bixbyite diindium trioxide, complex formed by a Ga-for-In substitution and a N-for-O substitution, charge +2, spin 1/2, on the In site with 6 O at a mean 2.19 Å, about C1 symmetry, nucleus: In with 6 O at 2.10 to 2.26 Å, 3.15 Å from the atom with the most spin by HSE06 hybrid DFT (remark: the isotropic part lacks core polarization) → ¹¹⁵In isotropic hyperfine constant 47.8 MHz, ¹¹⁵In anisotropic HF coupling A_aniso (A∥ = A_iso + 2A_aniso) 5.03 MHz
elemental silicon-I, complex formed by In on a lattice site and S on a lattice site, charge 0, spin 1/2, about C3v symmetry, nucleus: In with 3 Si at 2.52 Å and 1 S at 2.69 Å, part of the defect, 3.99 Å from the atom with the most spin by PBEsol on HSE06 geometries (remark: probably depends on the cell's size; the isotropic part lacks core polarization) → ¹¹⁵In isotropic hyperfine constant 16.3 MHz, ¹¹⁵In anisotropic HF coupling A_aniso (A∥ = A_iso + 2A_aniso) 6.12 MHz